First-principles data

formula & space group & method & remark & net spin moment [μB/atom] \\
\hline
Ta$_{12}$O$_{11}$ & I4/mmm & r2SCAN & - & 0.00 \\
Ag$_{2}$GaAlO$_{4}$ & Pnnm & r2SCAN & - & 0.00 \\
Cu3AsP & Cmcm & r²SCAN+rVV10 & - & 0.00 \\
Ru$_{3}$O$_{4}$ & P2$_{1}$/c & r2SCAN & - & 0.00 \\
K$_{4}$Ag$_{3}$NiTe$_{4}$ & P$\bar{4}$2m & r2SCAN & the magnetic order is undecided & 0.00 \\
Co6B & P2/c & r2SCAN & - & 1.44 \\
Hf$_{5}$Ti$_{2}$B$_{2}$ & Pmma & r2SCAN & - & 0.00 \\
Na$_{2}$MgMn$_{2}$P$_{2}$F$_{2}$ & P$\bar{3}$m1 & r2SCAN & - & 0.00 \\